First-principles data

When the Si-terminated fluorite CoSi2(111) / CsCl-type IrAl(110) junction (listed from the bottom up, strained by up to 2.3%, each crystal's close-packed rows turned from the last one's by 9°) is calculated with r²SCAN (remark: an idealized interface), the net Bader charge per area of the lower CoSi2 is 0.2 e/nm² and the net Bader charge per area of the upper IrAl is -0.2 e/nm².
When the Si-terminated fluorite CoSi2(111) / 3 atomic planes of Ta-terminated rock-salt TaN(111) / Si-terminated fluorite CoSi2(111) junction (stacking sequence from the bottom, 9:13:9 surface-cell match, coherency strain at most 0.4%, relative azimuthal rotation of close-packed rows between neighbours 14° then 14°, untwinned leads of identical orientation) is calculated with r²SCAN (remark: an idealized interface), the net Bader charge per area of the lower CoSi2 is -4.7 e/nm², the net Bader charge per area of the TaN is 9.7 e/nm² and the net Bader charge per area of the upper CoSi2 is -4.9 e/nm².